Computed values

* initially bare monoclinic HfO2(-111), after adding 10.7 HF per nm², one impact of a neutral 50 eV Ar atom, normal incidence, impact parameters 1.26 Å to H (0.3 Å deep) and 1.79 Å to F (0.2 Å deep), slab at 0 K, depth measured from the topmost host atom, positive inward: r2SCAN molecular dynamics (remark: the total energy wasn't well conserved; one trajectory, not a mean) ΔE_pot at 0.8 fs -0.02 eV, ΔE_pot at 5 fs 0.07 eV, ΔE_pot at 9.2 fs 0.75 eV, ΔE_pot at 13.5 fs 3.05 eV, ΔE_pot at 17.9 fs 5.68 eV, ΔE_pot at 22.5 fs 9.33 eV
* I/Cu(111) at a coverage of 1.5 atoms/nm², recoil ejection of CuI from the surface, recoil of 5.343 eV along the outward normal given to the entire CuI group with the ligands it shares with neighbours, 9 Cu–Cu and 2 I–Cu surface bonds, Cu 2.22 Å beneath the top atom, cell area 0.66 nm², 0 K, one trajectory: r2SCAN molecular dynamics ΔE_pot at 248.76 fs 4.25 eV, ΔE_pot at 337.05 fs 4.38 eV
* Si(100)-(2×1), with one Cl on each dimer atom, after 6.8 exchanges per nm² of Cl for F, one impact of a neutral 25 eV Ar atom, incident along the normal, aimed at a point 0.1 Å from the highest Si atom, on a line that passes 0.59 Å from F 1.5 Å above the top and 0.10 Å from Si at the top, slab at 0 K, depths below the host's highest atom, negative above it: r2SCAN molecular dynamics (remark: one trajectory, not a mean) ΔE_pot at 63.8 fs 8.29 eV, ΔE_pot at 104.9 fs 12.53 eV, ΔE_pot at 146.2 fs 17.10 eV, ΔE_pot at 215.2 fs 14.19 eV, ΔE_pot at 248.2 fs 13.57 eV, ΔE_pot at 290.2 fs 10.19 eV